Simulation summary

When a sheet of PbBr2 [R-3m] (3 layers) is calculated with rVV10, the average nearest-neighbor distance is 3.083 Å, the z_max − z_min of the atomic positions is 15.92 Å and the average layer-to-layer distance is 6.252 Å.

We ran PBEsol on a Ti₂VCN₂(010) slab [Immm, orthorhombic] (slab thickness = 6.2 Å) and found that its average nearest-neighbor distance is 2.024 Å, its distance between the top and bottom atomic planes of the slab is 4.295 Å and its shortest interatomic distance is 1.891 Å.